With rev-vdW-DF2, we obtain for the band of the Si-H stretch of SiH bonded to Ge and two Si (one mode per cell) beside the reacting site before the step SiH3CH3(g) → SiH2CH3* + H* (at two bonded surface atoms (bare Ge and bare Ge)) on otherwise H-covered Si(110) (1.3 nm² cell) a harmonic wavenumber of 2049 cm-1.
With RPBE at r2SCAN's lattice, we obtain for a nitrogen-site vacancy next to a sulfur substitutional on nitrogen in gallium nitride (charge 0, Cs symmetry, local vibrational mode: the highest of 3, mainly a stretch of Ga-S, in a phonon gap) (remark: its lab check passed, but had no case like this; the structure may be metastable in r2SCAN) a harmonic wavenumber of 379 cm-1.
Calculations on the band of the O-C stretch of CH3 bonded to O (the higher in wavenumber of 2 such; one mode per cell) at the reacting site after the step O-Hf(OMe)3* → O-HfH(OMe)2* + H2C=O (earlier: Hf(OMe)4 monomer binds at O-H and loses OMe as MeOH) on hydroxylated α-cristobalite SiO2(101) (single silanols, 4.9 OH/nm²) (1.6 nm² cell) with r2SCAN+rVV10 (remark: such values missed their lab check in r2SCAN+rVV10; the product may have lower forms) yield a harmonic wavenumber of 1116 cm-1 and an ω_harm (D in place of H) of 1127 cm-1.
With r2SCAN+rVV10, we obtain for the band of the N-H stretch of NH bonded to two Si (one mode per cell) at the reacting site after the step N-H* + HfBr4 → N-HfBr3* + HBr on β-Si3N4(0001) covered with NH2 (6.0 nm⁻²) and NH (6.0 nm⁻²) (1.5 nm² cell) (remark: such values missed their lab check in r2SCAN+rVV10; the product may have lower forms) a harmonic wavenumber of 3519 cm-1, an anharmonic wavenumber estimated from a Morse potential of 3359 cm-1 and an ω_harm (D in place of H) of 2571 cm-1.
With r2SCAN meta-GGA, we obtain for carbon on the silicon site next to a boron substitutional on silicon in beta-silicon carbide (3C polytype, charge 0, Cs symmetry, local vibrational mode: the highest of 6, mostly of atoms other than the defect's C and B, in a phonon gap) (remark: its lab check passed, but had no case like this) a harmonic wavenumber of 715 cm-1.
Calculations on the hydrogen interstitial next to an oxygen-site vacancy in ferroelectric orthorhombic hafnium oxide (charge -1, at a 4-fold site of O, C1 symmetry, local vibrational mode: the 2nd highest of 3) with HSE06 at r2SCAN's lattice yield a harmonic wavenumber of 1396 cm-1.
With GGA-PBEsol, we obtain for the band of the rock of CH2 bonded to C and Si (mixed with the rock of CH3 bonded to C; rock of CH2 bonded to two C; the higher in wavenumber of 2 such; one mode per cell) at the reacting site after the step O-H* + Si(nPr)Cl3 → O-Si(nPr)Cl2* + HCl on hydroxylated alpha-Al2O3 (0001) carrying 15.3 × 10¹⁴ bridging OH/cm² (1.4 nm² cell) (remark: such values missed their lab check in r2SCAN+rVV10; the product may have lower forms) a harmonic wavenumber of 775 cm-1.
With PBEsol at r2SCAN's lattice, we obtain for a nitrogen substitutional on oxygen next to a gallium substitutional on magnesium in magnesium oxide (charge 0, C4v symmetry, local vibrational mode: the only one, mainly a stretch of Ga-N) (remark: its lab check passed, but had no case like this; may lie within the host's longitudinal optical band) a harmonic wavenumber of 700 cm-1.